Calculated properties

Compound  System  Theory  Remark  Result
Si on Hf's site in amorphous Hf41Si11N48  mean over sites  PBEsol on r2SCAN geometries  not checked against measurements; a learned potential made the glass  substitution energy (against bulk Si and bulk Hf) 2.65 eV
bond scission in Si₃H₈* to give SiH₃SiH₂* and SiH₃* on Si-terminated TaSi₂(10-12) with a pre-existing F adlayer of 15.7 atoms per nm²  lateral cell area: 1.53 nm²  optB88-vdW//rev-vdW-DF2  the same calculation in rev-vdW-DF2 missed its lab check on clean surfaces' barriers; the surface itself rearranges; the layer rearranges into a lower form than its reference; an adsorbed state may be short-lived; it may split as it lands; the layer has a lower arrangement that the search missed; counts from the reactant's rearranged layer; the search may have missed a lower arrangement of the layer; may include a further rebuilding of the surface; no saddle, and the path may rise further  energy of the proposed path's top above the adsorbed reactant 2.58 eV
4H-SiC  Re_Si, lowest-energy configuration for each charge state  r2SCAN  not checked against measurements  relaxation volume (charge -1, Fermi level at the valence band top) 7.3 Å³; relaxation volume (charge -1, Fermi level at the conduction band bottom) 7.0 Å³; slope of the formation energy with tensile biaxial strain in the (001) plane (charge -1, Fermi level at the valence band top) -168 meV/%; slope of the formation energy with tensile strain under uniaxial stress along [100] (charge -1, Fermi level at the valence band top) -67 meV/%
Ni(111) (clean surface)  ordered monolayer of the amine C8H19N (R-NH2 → RNH2*, R = octyl), surface density 4.81 molecules per nm², 1 in each cell  rev-vdW-DF2  not checked against measurements  reaction energy per molecule (from the uncoated surface and the gas, negative if favourable) -1.43 eV; reaction energy per area (from the uncoated surface and the gas, negative if favourable) -6.9 eV/nm²; work function of the uncoated surface 5.36 eV